DFT (r2SCAN) gives Ti2Co5Al (space group I41/amd) a ρ of 7.06 g/cm^3, an energy relative to competing phases of 39 meV atom⁻¹, an E_coh per atom of 4.94 eV/atom and a DOS at E_F of 0.71 per eV per atom.

Measurements on Bi2Te3 (tetradymite, R-3m) find a density of 7.7 g/cm³. r²SCAN+D4 predicts that bismuth telluride (space group Pnma) has a ρ of 7.47 g/cm^3 and an energy relative to competing phases of 47 meV atom⁻¹.

DFT (r2SCAN) predicts that Al₃ScO₆ (space group R3) has a ρ of 4.00 g/cm^3, an energy relative to competing phases of 56 meV atom⁻¹ and an E_coh per atom of 6.57 eV/atom.

DFT (r2SCAN) gives IrRhCo₂ (space group R3m) a ρ of 13.59 g/cm^3, an energy relative to competing phases of 56 meV atom⁻¹, an E_coh per atom of 5.44 eV/atom and a DOS at E_F of 0.97 per eV per atom.